Computed values

Calculations on Sc₃Cu₂Zn₃ intermetallic [P6̄2m, no. 189] with r2SCAN yield a reflectance (λ = 450 nm) of 52 %, a reflectance (λ = 550 nm) of 59 %, a reflectance (λ = 633 nm) of 59 % and a reflectance (λ = 650 nm) of 60 %.

Calculations on C₈H₁₄N₂O₉Sr [C2/c, no. 15] with r²SCAN+rVV10 yield a Pugh's ratio B/G of 3.33, a longitudinal sound velocity v_L of 4.42 km s⁻¹, a shear sound velocity of 2.04 km s⁻¹, an average sound velocity of 2.30 km s⁻¹, a θ_Debye of 330 K and a κ_L,min of 1.1 W/mK.

Calculations on Ca2YMg [P4mm] with r2SCAN yield a formation energy from the elements of 0.00 eV/atom.

With r2SCAN, we obtain for Ba₂MgPtAu intermetallic [P4/nmm, no. 129] a reflectance (λ = 450 nm) of 43 %, a reflectance (λ = 550 nm) of 46 %, a reflectance (λ = 633 nm) of 43 % and a reflectance (λ = 650 nm) of 44 %.